DFT results

- FeCoCl3I (P1), on the lattice of CuCoCl3I: GGA-PBEsol total magnetic moment per atom 1.17 μB/atom
- VNi (P4/mmm): LDA (remark: doubtful: it includes the strain energy of another functional's geometry) enthalpy of formation -0.21 eV/atom